HSE06 on r2SCAN geometries predicts that an O atom (bonded to 2 In and 2 Zn at 1.91 to 2.20 Å) in amorphous In-Zn oxide (In:Zn = 1:5) (defect-free, quenched sample 4) (remark: such values missed their lab check; a learned potential made the glass; the sign means little, as η is near 1) has a ¹⁷O quadrupolar coupling constant C_Q of 1.33 MHz. HSE06 on r2SCAN geometries predicts that an O atom (bonded to 2 In and 2 Ga at 1.85 to 2.38 Å) in amorphous In-Ga-Zn-O (In:Ga:Zn = 2:3:1) (quenched structure 7, no defects) (remark: such values missed their lab check; a learned potential made the glass) has a ¹⁷O quadrupolar coupling constant C_Q of -4.13 MHz.